First-principles data

With transition-state theory on ωB97M(2)//PBE0-D3(BJ), we obtain for the gas-phase reaction In(iPr-amd) + H2O → In(OH) + HiPr-amd (iPr-amd: N,N'-diisopropylacetamidinato) (remark: not checked against measurements; the saddle lies below the separated products; the reactants first form a complex; the barrier from the reactants' complex may be much higher) a log10 of the pseudo-first-order rate constant in s⁻¹ at 100 Pa of co-reactant and 200 °C of 3.2, a log10 of the pseudo-first-order rate constant in s⁻¹ at 100 Pa of co-reactant and 300 °C of 2.9 and a log10 of the pseudo-first-order rate constant in s⁻¹ at 100 Pa of co-reactant and 400 °C of 2.7.

With transition-state theory on ωB97M(2)//PBE0-D3(BJ), we obtain for the gas-phase reaction Si(nPr)(OMe)3 + HF → Si(nPr)F(OMe)2 + MeOH (remark: not checked against measurements; the barrier from the reactants' complex may be much higher) a log10 of the pseudo-first-order rate constant in s⁻¹ at 100 Pa of co-reactant and 200 °C of -4.2, a log10 of the pseudo-first-order rate constant in s⁻¹ at 100 Pa of co-reactant and 300 °C of -3.1 and a log10 of the pseudo-first-order rate constant in s⁻¹ at 100 Pa of co-reactant and 400 °C of -2.3.